Simulation summary

| crystal | space group | theory | result |
|---|---|---|---|
| Ba3Zn2Ga | C2/c | DFT-r2SCAN | occupation n_5p per Ba atom 6.0; barium 5p band centre (filled states only, Fermi level at zero) -14.33 eV; occupation n_3d per Zn atom 10; zinc 3d band centre (filled states only, Fermi level at zero) -7.24 eV; occupation n_4s per Ga atom 1.7; gallium 4s band centre (filled states only, Fermi level at zero) -5.87 eV |
| Rb3Li2PbCl9 | P-3m1 | r2SCAN+rVV10 | occupation n_4p per Rb atom 6.0; occupied Rb 4p band center relative to the valence band maximum -8.94 eV; occupation n_6s per Pb atom 1.3; occupied Pb 6s band center relative to the valence band maximum -8.59 eV; occupation n_6p per Pb atom 1.7; occupation n_3p per Cl atom 5.6 |
| K4Cu8Te11 | C2/m | r2SCAN+rVV10 | occupation n_5p per Te atom 4.6; tellurium 5p band centre (filled states only, Fermi level at zero) -3.35 eV |
| CaLaGa | P63/mmc | DFT-r2SCAN | occupation n_5d per La atom 2.5; lanthanum 5d band centre (filled states only, Fermi level at zero) -1.45 eV; occupation n_4f per La atom 0.1; lanthanum 4f band centre (filled states only, Fermi level at zero) -0.84 eV; occupation n_4s per Ga atom 1.3; gallium 4s band centre (filled states only, Fermi level at zero) -5.65 eV |